DFT results

bare TiN(100), reaction C2H3O2* → CH3* + CO2 at a full inhibitor layer of acetic acid (bound by AcOH → C2H3O2* + ½ H2; 5.6 per nm²), 1.78 nm² cell; transition-state theory on optB88-vdW//r2SCAN+rVV10 (remark: r2SCAN+rVV10 missed its lab check on layers' densities and losses; a higher saddle may lie on the way; faster ways of decomposing weren't searched; with estimated vibrations); log₁₀ of the net reaction rate per surface site (s⁻¹) at 150 °C, side reactions ignored -16.3; log₁₀ of the net reaction rate per surface site (s⁻¹) at 250 °C, side reactions ignored -10.6; log₁₀ of the net reaction rate per surface site (s⁻¹) at 350 °C, side reactions ignored -6.8; log₁₀ of the net reaction rate per surface site (s⁻¹) at 450 °C, side reactions ignored -4.0